* Ag2ZnSiO4 [Pc], Rh substituting for Zn, 1 in 4: r2SCAN+D3(BJ)-ATM total magnetic moment per cell 3 μB, highest spin moment of any atom 2.032 μB
* lithium chromium bromide LiCrBr₄, Cr(Li)× in a sheet, 36-atom cell: hybrid DFT (HSE06) total magnetic moment per cell 23 μB, highest spin moment of any atom 3.541 μB
* trigonal barium titanium tin oxide Ba₃Ti₂SnO₉ [P-3m1], V(O)× (next to 2 Ti), 30-atom cell: DFT (r2SCAN) (remark: doubtful: the moment doesn't fit the electron count, so bands are partly filled on this k-mesh) total magnetic moment per cell 1.128 μB, highest spin moment of any atom 0.255 μB
* trigonal BaFeTeO₆ [P312], Teᵢ×, 27-atom cell: AM05 total magnetic moment per cell 11.93 μB, highest spin moment of any atom 3.457 μB
* trigonal intermetallic Rh₇Ni₂ [P-31m], Pt(Ni), 1 in 6: DFT (PBEsol) (remark: doubtful) total magnetic moment per cell 3.413 μB
* Ga5AlN4P2 [P3], neutral N vacancy (next to 1 Al and 3 Ga), 36-atom cell: DFT (LDA) (remark: doubtful) total magnetic moment per cell 0.160 μB, highest spin moment of any atom 0.044 μB
* SnSb2Te4 [R-3m], Mo substituting for Sn, 1 in 4: r2SCAN+rVV10 (remark: doubtful: the moment doesn't fit the electron count, so bands are partly filled on this k-mesh) total magnetic moment per cell 3.481 μB, highest spin moment of any atom 2.443 μB
* Hf3GeO8 [I-42m], Lu substituting for Hf (8-fold site), 1 in 12: DFT (r2SCAN) total magnetic moment per cell 0.915 μB, highest spin moment of any atom 0.075 μB
* delafossite CuAlO2 [R-3m], Fe substituting for Al, 1 in 16: DFT (PBEsol) total magnetic moment per cell 5 μB, highest spin moment of any atom 3.811 μB
* orthorhombic copper selenophosphate [Pmn2₁], Co(Cu) (site 2 of 2), 1 in 12: r2SCAN+rVV10 total magnetic moment per cell 2 μB, highest spin moment of any atom 1.858 μB
* Cd4S3Te [Pm], neutral Cd vacancy (site 2 of 4), 32-atom cell: AM05 (remark: doubtful) total magnetic moment per cell 0.001 μB
* tetragonal potassium carbide KC [I4₁/acd], B(C), 1 in 16: DFT (PBEsol) total magnetic moment per cell 1 μB, highest spin moment of any atom 0.165 μB
* trigonal strontium ruthenium osmium oxide SrRuOsO₆ [P312], S(O), 16.7% S: PBEsol+SOC total magnetic moment per cell 0.000 μB, highest spin moment of any atom 0.000 μB
* rhombohedral strontium bismuth oxide SrBi₂O₄ [R-3m], Ge(Bi), 1 in 8: DFT (LDA) (remark: doubtful: the moment doesn't fit the electron count, so bands are partly filled on this k-mesh) total magnetic moment per cell 0.555 μB, highest spin moment of any atom 0.053 μB
* SrGeV2O8 [P-3], neutral V vacancy, 36-atom cell: vdW-DF-cx total magnetic moment per cell 1 μB, highest spin moment of any atom 0.475 μB
* orthorhombic barium calcium zinc sulfide BaCaZnS₃ [Cmcm], V(Ca)×, 36-atom cell: HISS (remark: doubtful) total magnetic moment per cell 2 μB
* ScGa3Al2N6 [P-4m2], neutral N vacancy (site 2 of 3), 48-atom cell: BEEF-vdW (remark: doubtful: the moment doesn't fit the electron count, so bands are partly filled on this k-mesh) total magnetic moment per cell 0.557 μB, highest spin moment of any atom 0.088 μB
* triclinic YMnGeO₅ [P-1], Sb(Ge), 1 in 4: DFT (r2SCAN) total magnetic moment per cell 1 μB, highest spin moment of any atom 4.230 μB
* ilmenite-type NiTiO3, K substitutional on Ti, substitution level 1/8: DFT (r2SCAN) (remark: not the ground state) total magnetic moment per cell 13 μB, highest spin moment of any atom 1.654 μB
* orthorhombic ordered Cd₀.₂₅Zn₀.₇₅S₀.₇₅Se₀.₂₅ [Pmm2], As(Se), 1 in 4: vdW-DF (remark: doubtful) total magnetic moment per cell 0.259 μB, highest spin moment of any atom 0.094 μB
* tetragonal rubidium beryllium arsenide RbBe₄As₃ [P4/mmm], V(As)× (8-fold site), 64-atom cell: DFT (PBEsol) total magnetic moment per cell 0.973 μB, highest spin moment of any atom 0.034 μB
* trigonal ordered Mg₀.₅Zn₀.₅S₀.₆₂₅Se₀.₃₇₅ [P3m1], Cu(Zn) (site 4 of 4), 1 in 12: vdW-DF2 (remark: doubtful: the moment doesn't fit the electron count, so bands are partly filled on this k-mesh) total magnetic moment per cell 0.556 μB, highest spin moment of any atom 0.166 μB
* Pt9Pd2Au [P4/mmm], Ni substituting for Pt (site 3 of 4), 1 in 36: r2SCAN+rVV10 (remark: doubtful) total magnetic moment per cell 7.772 μB
* cubic plutonium dioxide [Fm-3m], Cl(O), 1 in 16: hybrid DFT (HSE06) total magnetic moment per cell 33 μB
* cubic tetramanganese nitride [Pm-3m], Bi(Mn) (12-fold site), 6.25% Bi: hybrid DFT (HSE06) (remark: doubtful) total magnetic moment per cell 27.25 μB, highest spin moment of any atom 4.116 μB
* Mg4TiSiO8 [C2/m], neutral Mg vacancy (6-fold site), 28-atom cell: DFT (r2SCAN) total magnetic moment per cell 2 μB, highest spin moment of any atom 0.508 μB
* wolframite-type magnesium molybdate, Si(O) (next to 1 Mg and 2 Mo), 1 in 16: PBEsol+SOC total magnetic moment per cell 0.003 μB, highest spin moment of any atom 0.002 μB
* rhombohedral cadmium aluminum tin oxide CdAl₂SnO₆ [R3], V(Al)× (site 1 of 2), 40-atom cell: TPSS total magnetic moment per cell 2.999 μB, highest spin moment of any atom 0.435 μB
* HfZr2V2N5 [R-3m], neutral Hf-on-Zr antisite, 40-atom cell: hybrid DFT (HSE06) total magnetic moment per cell 16.04 μB, highest spin moment of any atom 1.975 μB
* hexagonal close-packed nickel, Au(Ni), 1 in 36: DFT (r2SCAN) (remark: doubtful) total magnetic moment per cell 23.47 μB
* monoclinic mercury zinc iron selenide Hg₃Zn₅FeSe₉ [Cm], close pair: r2SCAN+rVV10 total magnetic moment per cell 8.014 μB, highest spin moment of any atom 3.454 μB
* orthorhombic pentafluorophenylsilver [Cmcm], B(C) (site 1 of 4), 8.33% B: r2SCAN+rVV10 total magnetic moment per cell 1 μB, highest spin moment of any atom 0.137 μB